Within r2SCAN molecular dynamics, one impact of a neutral 15 eV Ar atom on free monolayer of h-BN (incident along the normal, aimed at a point 0.1 Å from the highest B atom, on a line that passes 0.10 Å from B at the top and 1.38 Å from N at the top, slab at 0 K) (remark: one trajectory, not a mean) is found to have an Ar projectile depth at deepest penetration (from the topmost host atom, positive downward) of -1.13 Å, a minimum projectile–B distance along the trajectory of 1.54 Å, a minimum projectile–N distance along the trajectory of 2.10 Å, a largest kinetic energy acquired by a recoiling B atom of the target of 1.99 eV and a largest kinetic energy acquired by a recoiling N atom of the target of 1.99 eV.
One impact of a neutral 25 eV Ar atom on α-quartz SiO2(0001) with 9.7 geminal silanols per nm², after 9.7 exchanges per nm² of OH for Cl (incident along the normal, aimed at a point 0.1 Å from the highest Si atom, on a line that passes 1.31 Å from Cl 1.5 Å above the top and 0.10 Å from Si at the top, slab at 0 K) was studied in r2SCAN molecular dynamics (remark: one trajectory, not a mean), where its Ar projectile depth at deepest penetration (from the topmost host atom, positive downward) equals -1.49 Å, its minimum projectile–Cl distance along the trajectory equals 1.90 Å, its minimum projectile–O distance along the trajectory equals 2.27 Å, its minimum projectile–Si distance along the trajectory equals 1.93 Å, its largest kinetic energy acquired by a recoiling Si atom of the target equals 1.98 eV and its largest kinetic energy acquired by a recoiling O atom of the target equals 0.59 eV.